With r²SCAN, we obtain for SnZnHgTe₄ (space group I-4) (temperature: 600, carriers: electrons, doping: 19) an electron drift mobility along the second-best axis at T = 600 K from AMSET of 43 cm²/Vs, a POP share of the total electron scattering rate at 600 K (pure crystal) of 96 %, an electron POP scattering rate at 600 K (undoped crystal) of 101.5 per ps, a μe (n = 10¹⁹ cm⁻³, 600 K, AMSET) of 30 cm²/Vs, an electron conductivity σn at 600 K (10¹⁹ electrons/cm³, AMSET) of 49 S/cm and a maximum n-type power factor along the best axis at 600 K (AMSET) of 21.4 μW/(cm K²).
With r²SCAN, we obtain for In₂KCsSb₈ (space group P2) (temperature: 600, carriers: electrons, doping: 19) an electron drift mobility along the second-best axis at T = 600 K from AMSET of 15 cm²/Vs, a POP share of the total electron scattering rate at 600 K (pure crystal) of 87 %, an electron POP scattering rate at 600 K (undoped crystal) of 100.1 per ps, a μe (n = 10¹⁹ cm⁻³, 600 K, AMSET) of 15 cm²/Vs, an electron conductivity σn at 600 K (10¹⁹ electrons/cm³, AMSET) of 24 S/cm and a conduction-band deformation potential of 1.7 eV.